Calculated properties

At the r2SCAN+D3(BJ) level, In2Ga2S3Te in Cm, no. 8 shows an atomic volume of 26.1 Å³/atom. According to r2SCAN meta-GGA, MgGa2PbN4 in Pmm2, no. 25 has a crystal density of 6.717 g/cm³, a ⟨d_NN⟩ of 1.992 Å, an a-axis length of 3.338 Å, a cell parameter along the b axis of 6.660 Å, a unit-cell parameter c of 4.749 Å and an average nearest-neighbor distance at the 4-coordinate Pb site of 2.178 Å. According to DFT-LDA, Mg2ZnCd2S5 in Imm2, no. 44 (remark: doubtful: it includes the strain energy of another functional's geometry) has a Mg2Zn3S5–Mg2Cd3S5 mixing energy (Imm2 endmembers as reference) of 1.702 meV/atom. At the DFT (PBEsol) level, Mo2Co3Ag in P-6m2, no. 187 (same cell size and shape as Mo2Co3Ni) (remark: doubtful: the cells may be in different spin or electronic states, so their differences needn't come from the stated change) shows a total magnetic moment per atom of 0.06 μ_B/atom.